Computed values

DFT (r2SCAN) run on Ni2Al3 (space group P-3m1, trigonal), N at a vacancy of Ni near Ni on Al's site, replacing one 1a Al atom finished: Δr(N, nearest ideal Ni site) = 1.12 Å